rhombohedral TlCd2SbO6 (R3, no. 146) by r2SCAN → conduction-band effective mass 0.17 m_0
tetragonal Ti4WRu5 (P4/mmm, no. 123) by r2SCAN → DOS(EF) 0.43 per eV per atom